Calculated properties

Within PET-OMat-S (machine-learned potential), Rh4TiAl5 [P4/mmm] (remark: without LO-TO splitting) is found to have an ω_max(Γ) of 390 cm-1.

Na2CuGaF6 [C2/m] was studied in SevenNet-l3i5 (machine-learned potential) (remark: without LO-TO splitting), where its ω_max(Γ) equals 519 cm-1.

Within r2SCAN, ordered AgGa0.5In0.5O2 [P-3m1] (remark: without LO-TO splitting) is found to have an ω_max(Γ) of 669 cm-1.

Within PBEsol, Ir3InAl2 [P4/mmm] (remark: without LO-TO splitting) is found to have an ω_max(Γ) of 409 cm-1.

Ca3ZnAl3Ge2 [P-62m] was studied in PBEsol (remark: without LO-TO splitting), where its ω_max(Γ) equals 284 cm-1.

Sr3PbO4 [Amm2] was studied in r2SCAN (remark: without LO-TO splitting), where its ω_max(Γ) equals 288 cm-1.

Within r2SCAN+D3(BJ), YSbOS2 [P4/nmm] (in the BiSbOS2 lattice) (remark: without LO-TO splitting) is found to have an ω_max(Γ) of 537 cm-1.

Within LDA, Li3BN2 [P42/mnm] (remark: without LO-TO splitting) is found to have an ω_max(Γ) of 1733 cm-1.

Within PBEsol, Cd4SSeTe2 [P-42m] (+4.5% shear strain between [001] and [100]) (remark: without LO-TO splitting) is found to have an ω_max(Γ) of 242 cm-1.

Within PBEsol, YNiGe2 [Amm2] (remark: without LO-TO splitting) is found to have an ω_max(Γ) of 350 cm-1.

Hf2TiN3 [Immm] was studied in HSE06 (remark: without LO-TO splitting), where its ω_max(Γ) equals 595 cm-1.

trigonal Se [P3121] (-2.25% biaxial strain in the (10-10) plane, other dimensions held) was studied in vdW-DF2 (remark: without LO-TO splitting), where its ω_max(Γ) equals 196 cm-1. Experiment gives unstrained Se (trigonal, P3121) a highest zone-centre phonon of 237 cm⁻¹ (A1 Raman).